First-principles data

[SevenNet-l3i5 (machine-learned potential)] SmZn₂Al₂ in No. 139 (remark: not the ground state): elastic stiffness constant C44 = 25.38 GPa, Poisson's ratio (Voigt–Reuss–Hill average) = 0.359, aggregate compressional wave velocity V_P = 4.436 km s⁻¹, transverse acoustic velocity v_T in polycrystalline form = 2.079 km s⁻¹, θ_D from elastic constants = 261.0 K
[r²SCAN+SOC] Ag₆ZnGa in No. 123, point defect Cd_Ga, site fraction 1/4: DOS within ~0.4 eV of E_F = 0.282 states/eV per atom
[r2SCAN] Ir₂AuZn₃ in No. 123, point defect Mg_Zn (next to 4 Au, 4 Ir and 6 Zn), site fraction 1/12: cell length a = 3.100 angstrom, cell length c = 8.894 angstrom, average distance from the impurity site to the 14 nearest atoms = 2.851 angstrom, relative change in volume per atom = 0.673 %
[optPBE-vdW] CsCuS in Cmcm, (100) surface, 5.3 Å film: calculated lowest direct band-gap energy E_dir = 0.890 eV
[r2SCAN] SrScP in No. 129, point defect S_P, site fraction 1/8: DOS within ~0.4 eV of E_F = 0.759 states/eV per atom
[rMS-RPBEl] CaLaCuGa in No. 216: DOS within ~0.2 eV of E_F = 0.662 states/eV per atom, average Fermi velocity = 4.521 10⁵ m/s
[r²SCAN+D3(BJ)] In₇GaP₄As₄ in No. 160, neutral point defect V_P (site 1 of 4), calculated in a cell of 48 atoms: largest atomic spin magnetic moment = 0.085 μ_B
[PBEsol] Nb₂C in No. 164: mean atomic volume = 13.8 Å3/atom
[PBEsol] YScAs in No. 129: mean atomic volume = 21.5 Å3/atom
[r2SCAN] LaCu2Ga3 in P6/mmm, neutral Cu interstitial, 36-atom cell, from the pure elements: energy of formation = 2.21 eV
[r2SCAN] Pb₇Se₆Te in No. 2, neutral point defect V_Se (site 2 of 3), calculated in a cell of 28 atoms: average outward displacement of the defect's nearest neighbors = -0.098 angstrom, maximum atomic displacement in the host lattice = 0.369 angstrom
[HSE06] TaNb₁₁(001) surface in No. 71, 9.8 Å slab: calculated E_gap = 0.00 eV